Within DFT-r2SCAN, rhombohedral AlPtBa$_{2}$ (R3m, No. 160) (remark: the magnetic order is undecided) is found to have a max. atomic moment of 0.05 Bohr magnetons, a saturation magnetisation μ_0M_s of 0.05 T and a modulus of the electron spin polarization P(E$_{F}$) of 12 %.